First-principles data

Q: What does PBEsol on HSE06 geometries give for the point defect Ba_Zr in monoclinic zirconia (charge -1, spin 1/2, about C1 symmetry, nucleus: Zr with 7 O at 2.05 to 2.23 Å, 2.19 Å from the atom with the most spin) (remark: this charge is never the stable one; the isotropic part is numerically unsure by about 3 MHz; the isotropic part lacks core polarization)?
A: The isotropic ⁹¹Zr HFCC is 5.21 MHz.

Task: estimate the PBEsol on HSE06 geometries result for F on O's site next to Y on Hf's site in HfZrO4 [Pc] (polar orthorhombic phase, Hf and Zr in alternate (001) planes, charge +1, spin 1/2, on the O site with 2 Hf and 1 Zr at a mean 2.11 Å, about C1 symmetry, nucleus: Zr with 7 O at 2.09 to 2.26 Å, 2.12 Å from the atom with the most spin) (remark: a lower, rearranged state exists; the isotropic part is numerically unsure by about 3 MHz; the isotropic part lacks core polarization).
Answer: isotropic ⁹¹Zr HFCC 7.97 MHz